r2SCAN run on Cr3Ir4MoO20 (space group P1) finished: lead of parallel spins over the best other order = -10 meV per magnetic atom
r2SCAN+U run on Li10Fe6V(PO4)8 (space group P1) (remark: the magnetic order is undecided) finished: lead of parallel spins over the best other order = -14 meV per magnetic atom
r2SCAN+rVV10 run on Rb2CuPd2S4 (space group Pm) finished: lead of parallel spins over the best other order = -10 meV per magnetic atom
r2SCAN run on MnCu2 (space group C2/m) finished: lead of parallel spins over the best other order = -179 meV per magnetic atom